Crystal	Case	Method	Remark	Mean length of the N-Si bonds to the surface [Å]	Mean Bader charge of a molecule's largest adsorbed fragment [e]	Change in the cell's dipole moment from the uninhibited surface (positive if its positive end points outward) [e Å]
NH2/NH-terminated amorphous Si3N4 (4.3 NH2/nm², 4.3 NH/nm²)	full inhibitor layer of butylamine (bound by BuNH2 → C4H11N*), surface cell area 1.16 nm², 1.7 molecules nm⁻²	r²SCAN+rVV10	another form might fill its gaps; one patch of a glass that a learned potential made; sensitive to the site; the slab has a lower form	2.02	0.00	0.41
amorphous SiO2 with 4.1 Si-CH3 groups/nm²	inhibitor layer of aniline (bound by aniline → C6H6N* + H*, opening a bond of the surface), surface cell area 1.45 nm², 0.7 molecules nm⁻²	r²SCAN+rVV10	one patch of a glass that a learned potential made; sensitive to the site; the slab may have a lower form; this layer may not form	1.72	-0.81	-0.14